free pair of neutral calcium and lanthanum atoms, lowest unrestricted SCF solution located by scalar-relativistic MP2 (remark: less sure, as one determinant describes the pair poorly; unlike r2SCAN's) -> twice the total spin projection (2S_z) at 2.2 Å 1, twice the total spin projection (2S_z) at 2.4 Å 1
non-crystalline SiO2 with 4.1 surface OH groups per square nanometer, reaction O-H* + HfCp(NMe2)3 → O-Hf(C5H5)(NMe2)2* + HNMe2 (HfCp(NMe2)3 = (cyclopentadienyl)tris(dimethylamido)hafnium) at a full inhibitor layer of butyltrihydroxysilane (bound by Si(nBu)(OH)3 + H* → SiC4H11O2* + H2O; 2.8 per nm²), in-plane cell area 1.45 nm², pressure of the gas 10 Pa by transition-state theory on optB88-vdW//r2SCAN+rVV10 (remark: not checked against measurements; an unconfirmed saddle; one patch of a glass that a learned potential made; the slab has a lower form; with estimated vibrations) -> log10 k_fwd (k_fwd in s⁻¹, adsorbed reactant) at 250 °C -2.7
a-InGaZnO (In:Ga:Zn = 1:1:4), O atom (bonded to 1 In and 3 Zn; 3.96 Å from the defect) at interstitial H (charge -1; as a hydroxyl; nearest metals Zn at 2.5 Å, In at 2.5 Å, Zn at 2.6 Å, Zn at 2.6 Å and In at 2.7 Å) by HSE06 on r2SCAN geometries (remark: such values missed their lab check; a learned potential made the glass; it may ionize in a larger cell; metals trap two of the electrons, and in HSE06 such forms are almost never as stable as charge +1; includes a lasting rearrangement of the glass) -> ¹⁷O quadrupole coupling constant (C_Q) 2.54 MHz
Si adatom on the C40-type TaSi2(10-10) surface terminated by Si atoms, surface atoms displaced to the lowest-energy structure found in the as-cut cell by PBEsol + transition-state theory with r2SCAN vibrations (remark: the same calculation in r2SCAN missed its lab check on pure metals' adatoms; its lowest form is Si vacancy plus 2 × Si adatom; a lower path may exist; this form of the face wouldn't be stable in equilibrium) -> log10 of the defect diffusivity along [010] in cm²/s at 300 °C -11.6